Calculations on alpha-lithia (under uniaxial strain of +3% in the [001] direction) with rigid-ion Morse (force field) yield a lowest zone-center optical phonon frequency (negative if imaginary) of 468.2 cm⁻¹.
Calculations on VPdNi [P-6m2, no. 187] with HISS yield a lowest zone-center optical phonon frequency (negative if imaginary) of 61.53 cm⁻¹.